{"formula": "GaRh₂CaSi", "sg": "I4mm, No. 107", "case": "under an applied pressure of 15 GPa", "xc": "r²SCAN", "density of states within about 0.2 eV of the Fermi level [states/eV per atom]": 0.382}